compound  space group  case  theory  result
V2IrC  P63/mmc  neutral Ir vacancy, 32-atom cell, from the pure elements  DFT (PBEsol)  defect formation enthalpy ΔHf 3.53 eV
MgCdZnO3  P-4m2, No. 115  neutral vacancy on the Zn sublattice, 48-atom cell  r2SCAN meta-GGA  total spin magnetic moment of the cell 2 Bohr magnetons; largest on-site spin moment 0.430 Bohr magnetons
CaZnTeO5  C2/c, No. 15  neutral vacancy on the Zn sublattice, 32-atom cell  DFT (PBEsol)  total spin magnetic moment of the cell 2 Bohr magnetons; largest on-site spin moment 0.247 Bohr magnetons
BaHAt  P4/nmm  (100) surface, 9.4 Å film  HSEsol  calculated bandgap energy 3.68 eV